a random zinc-blende Zn0.833Be0.167Se alloy / DFT (r2SCAN) / average Bader charge of Zn: 0.84 e / average Bader charge of Be: 1.64 e / average Bader charge of Se: -0.97 e
zinc blende Zn₀.₆₇Mg₀.₃₃O doped with 8.33% Sr on the cation sites, 0 GPa, Zn₂₈Mg₁₆Sr₄O₄₈ quasirandom supercell, single configuration / r2SCAN+rVV10 / average Bader charge of Zn: 1.26 e / average Bader charge of Mg: 1.73 e / average Bader charge of Sr: 1.53 e / average Bader charge of O: -1.44 e